First-principles data

According to r²SCAN+rVV10, GdMn2 [Fd-3m] has a largest atomic moment of 7.24 μB, a magnetisation of 0.00 T, a size of the spin polarisation at Fermi level of 0.0 % and a lead of parallel spins over the best other order of -294 meV per magnetic atom. As measured, it has a saturation magnetisation of 0.27 T (0 K). According to PBE0, CsF3 [R-3m] has a calculated band gap of 5.19 eV. At the r²SCAN level, Li₆Zn₅O₈ [No. 1] shows a magnetic moment of 0.00 μB per atom. According to r²SCAN, ReB2-type WB₂ [No. 194] has a bulk modulus of 323 GPa.